Calculated properties

With the Boltzmann equation for a metal (r2SCAN, scaled by Ziman's formula, with PBEsol's spin-orbit correction), we obtain for Pt2Te3 in No. 166 an electrical resistivity due to phonon scattering at 77 K in the Ziman approximation, using r2SCAN with any correction for spin-orbit interaction of 6.43 μΩ·cm. With the Boltzmann equation for a metal (r2SCAN, scaled by Ziman's formula, with PBEsol's spin-orbit correction), we obtain for W7Cr in No. 166 an electrical resistivity due to phonon scattering at 77 K in the Ziman approximation, using r2SCAN with any correction for spin-orbit interaction of 1.04 μΩ·cm. With the Boltzmann equation for a metal (r2SCAN, scaled by Ziman's formula, with PBEsol's spin-orbit correction), we obtain for YHfGa6 in No. 123 an electrical resistivity due to phonon scattering at 77 K in the Ziman approximation, using r2SCAN with any correction for spin-orbit interaction of 3.32 μΩ·cm. With the Boltzmann equation for a metal (r2SCAN, scaled by Ziman's formula, with PBEsol's spin-orbit correction), we obtain for Ba2PdSn6 in No. 164 an electrical resistivity due to phonon scattering at 77 K in the Ziman approximation, using r2SCAN with any correction for spin-orbit interaction of 12.30 μΩ·cm. Calculations on TaRhGa in P-62m with the Boltzmann equation for a metal (r2SCAN, scaled by Ziman's formula, with PBEsol's spin-orbit correction) yield an electrical resistivity due to phonon scattering at 77 K in the Ziman approximation, using r2SCAN with any correction for spin-orbit interaction of 14.63 μΩ·cm. Calculations on Hf2Mo2C3 in No. 166 (spin-orbit: if heavy) with the Boltzmann equation for a metal (r2SCAN, scaled by Ziman's formula, with PBEsol's spin-orbit correction) yield an electrical resistivity due to phonon scattering at 77 K in the Ziman approximation, using r2SCAN with any correction for spin-orbit interaction of 3.64 μΩ·cm. With the Boltzmann equation for a metal (r2SCAN, scaled by Ziman's formula, with PBEsol's spin-orbit correction), we obtain for ThNiSi2 in No. 63 an electrical resistivity due to phonon scattering at 77 K in the Ziman approximation, using r2SCAN with any correction for spin-orbit interaction of 3.30 μΩ·cm. Calculations on Hf3BN2 in Immm with the Boltzmann equation for a metal (r2SCAN, scaled by Ziman's formula, with PBEsol's spin-orbit correction) yield an electrical resistivity due to phonon scattering at 77 K in the Ziman approximation, using r2SCAN with any correction for spin-orbit interaction of 1.70 μΩ·cm. With the Boltzmann equation for a metal (r2SCAN, scaled by Ziman's formula, with PBEsol's spin-orbit correction), we obtain for ScHf2N3 in No. 164 an electrical resistivity due to phonon scattering at 77 K in the Ziman approximation, using r2SCAN with any correction for spin-orbit interaction of 1.57 μΩ·cm. With the Boltzmann equation for a metal (r2SCAN, scaled by Ziman's formula, with PBEsol's spin-orbit correction), we obtain for Lu3S4 in No. 139 an electrical resistivity due to phonon scattering at 77 K in the Ziman approximation, using r2SCAN with any correction for spin-orbit interaction of 3.81 μΩ·cm. Calculations on Hf2CBi in No. 194 (spin-orbit: if heavy) with the Boltzmann equation for a metal (r2SCAN, scaled by Ziman's formula, with PBEsol's spin-orbit correction) yield an electrical resistivity due to phonon scattering at 77 K in the Ziman approximation, using r2SCAN with any correction for spin-orbit interaction of 4.27 μΩ·cm. Calculations on TaMo4 in No. 139 with the Boltzmann equation for a metal (r2SCAN, scaled by Ziman's formula, with PBEsol's spin-orbit correction) yield an electrical resistivity due to phonon scattering at 77 K in the Ziman approximation, using r2SCAN with any correction for spin-orbit interaction of 0.61 μΩ·cm.